DFT results

Q: What does DFT (PBEsol) give for Ga3P2As (space group Cc)?
A: The calculated smallest direct gap is 1.337 eV.

Task: estimate the HSE06@PBE result for paraelectric LiNbO3 (space group R-3c) (-1% biaxial strain in the (11-20) plane).
Answer: calculated smallest direct gap 4.528 eV
In the lab, unstrained LiNbO3 (R3c) shows a smallest direct gap of 3.9 eV (single crystal, 298 K, direct transition).

Q: What does DFT (PBE) give for Cs2TeSe2 (space group Cmc21) (uniaxially strained by +1.6% along [010], zero transverse strain)?
A: The calculated smallest direct gap is 0.876 eV.

Task: estimate the HSE06@PBE result for thortveitite-type In2Ge2O7 (space group C2/m) (+2% uniaxial strain along [010]).
Answer: calculated smallest direct gap 3.694 eV
When unstrained In2Ge2O7 (C2/m) is measured, the band gap is 4.43 eV.

Q: What does DFT (PBEsol) give for Cs2KScI6 (space group Fm-3m)?
A: The calculated smallest direct gap is 2.369 eV.

Q: What does GW (G0W0@PBE) give for InGaSe2 (space group P-6m2)?
A: The calculated smallest direct gap is 1.125 eV.

Task: estimate the HSE06 hybrid DFT result for LiBeP (space group P4/nmm) ((001) biaxial strain, ε = +1%).
Answer: calculated smallest direct gap 2.308 eV

Task: estimate the r2SCAN meta-GGA result for Pb3Zr2TiO9 (space group Pm).
Answer: calculated smallest direct gap 3.171 eV